Computed values

At the HSE06 level, the V_La defect in rhombohedral lanthanum aluminium oxide (lowest-energy configuration for each charge state) (remark: rough, as the host's stress is far from linear; not checked against measurements) shows a shift per unit pressure of the (-1/-2) defect level measured from the valence band edge, ET − EV of -1 meV/GPa and a pressure coefficient of EC − ε(-1/-2) of -9 meV/GPa.

At the HSE06 level, interstitial Si in alpha-quartz SiO2 (P3221) (in its lowest form at each charge) (remark: a doubtful state; depends on the cell's size; not checked against measurements) shows a shift per unit pressure of the (+2/+1) defect level measured from the valence band edge, ET − EV of 93 meV/GPa and a pressure coefficient of EC − ε(+2/+1) of 12 meV/GPa.